Task: estimate the DFT-r2SCAN result for C substituting for N (next to 4 Al) in Ga4Al3N3P4 in Cm (1 in 9).
Answer: substitution energy 2.2 eV

Q: What does DFT-PBEsol give for the (100) surface of HfNb5C4 in C2/m (19.9 Å film)?
A: The work function is 4.2 eV.

Q: What does DFT-r2SCAN give for a (100) slab of La2Sb in #139 (film 4.6 angstroms in thickness)?
A: The work function is 2.7 eV.

Q: What does DFT (LDA) give for a neutral Cr monovacancy (VCr) in CeCr2CSi2 in #123 (24-atom supercell)?
A: The density of states within about 0.4 eV of the Fermi level is 1.126 states/eV per atom.

Q: What does DFT-r2SCAN give for Sb-site Si (SiSb) in Hf5CuSb3 in #193 (substituted fraction x = 1/12)?
A: The substitution energy is -0.2 eV.

Q: What does DFT-r2SCAN give for a neutral Ga interstitial (Ga_i) in WGa4 in #229 (25-atom simulation cell, W-rich chemical potentials)?
A: The formation energy is 0.9 eV.

Q: What does DFT-r2SCAN give for a (010) slab of MnPt6Zn5 in #65 (film 6.0 angstroms in thickness) (remark: not the ground state)?
A: The work function is 4.8 eV.

Task: estimate the r2SCAN+D3(BJ)-ATM result for a neutral Ge monovacancy (VGe) (site 2 of 3) in orthorhombic SrGe2 (24-atom supercell).
Answer: net spin moment of the cell 2 μB and largest spin moment on one atom 0.167 μB

Task: estimate the DFT-r2SCAN result for Ga-site Zn (ZnGa) in ReGaSi in #129 (substituted fraction x = 1/16).
Answer: lattice constant a 3.182 Å, lattice constant c 8.053 Å, mean distance from the doped site to its 14 nearest neighbours 2.818 Å and change in volume per atom -0.110 %

Q: What does DFT-r2SCAN give for Sc5Co2In4 in #55?
A: The volume is 20 Å³ per atom.

Q: What does DFT (LDA) give for Ti-site Ru (RuTi) in Ruddlesden-Popper Sr2TiO4 (substituted fraction x = 1/5) (remark: doubtful: it includes the strain energy of another functional's geometry)?
A: The substitution energy is 6.7 eV.

Task: estimate the DFT-HSE06 result for the (010) surface of Cs2PbSn2Te4 in C2/m (6.6 Å film).
Answer: ionization potential 4.4 eV

Q: What does r2SCAN+rVV10 give for a neutral Li monovacancy (VLi) in LiTiNO in #59 (supercell size: 32 atoms, reference: pure elements)?
A: The formation energy is 4.1 eV.

Task: estimate the DFT-r2SCAN result for a (110) slab of MnFe2Co in #25 (film 10.2 angstroms in thickness).
Answer: net magnetic moment 2.8 μB per atom

Task: estimate the DFT-PBEsol result for Mg-site In (InMg) in Mg4LaY in #216 (substituted fraction x = 1/32).
Answer: density of states within about 0.4 eV of the Fermi level 1.038 states/eV per atom

Task: estimate the N12 result for Ta-site Zr (Zr_Ta) (site 2 of 2) in Ta4VMoC4 in #2 (substituted fraction x = 1/12).
Answer: density of states within about 0.4 eV of the Fermi level 0.571 states/eV per atom

Q: What does DFT-r2SCAN give for the (100) surface of Co3Ag2Al in C2/m (16.2 Å film)?
A: The calculated band gap is 0.0 eV.

Q: What does HSEsol give for a neutral H interstitial (H_i) in Pd3As in #1 (32-atom supercell)?
A: The density of states within about 0.4 eV of the Fermi level is 0.298 states/eV per atom.

Task: estimate the DFT-HSE06 result for a (11-20) slab of KOsF6 in #148 (film 11.3 angstroms in thickness).
Answer: ionization potential 9.1 eV

Task: estimate the DFT-PBEsol result for Fe2PdB2 in #127.
Answer: net magnetic moment 0.7 μB per atom

Task: estimate the DFT-r2SCAN result for Pd3AuCu2Sn8 in Pm.
Answer: density 8.904 g/cm³, mean distance to the nearest neighbour 2.671 Å, lattice constant c 9.454 Å, β of the conventional cell 105.2 °, mean distance from Pd to its 8 nearest neighbours 2.759 Å and mean distance from Au to its 8 nearest neighbours 2.828 Å

Task: estimate the SCAN result for TaNbC2 in #160.
Answer: density of states within about 0.4 eV of the Fermi level 0.121 states/eV per atom

Task: estimate the DFT-r2SCAN result for a (101) slab of BaYCo4P4 in #123 (film 3.5 angstroms in thickness).
Answer: density of states within about 0.2 eV of the Fermi level 0.468 states/eV per atom, spin polarisation near the Fermi level -22.64 % and largest spin moment on one atom 1.176 μB

Task: estimate the DFT-PBEsol result for a neutral Ti-on-Nb antisite defect (TiNb) in TiHf2NbC4 in #160 (32-atom supercell).
Answer: density of states within about 0.4 eV of the Fermi level 0.221 states/eV per atom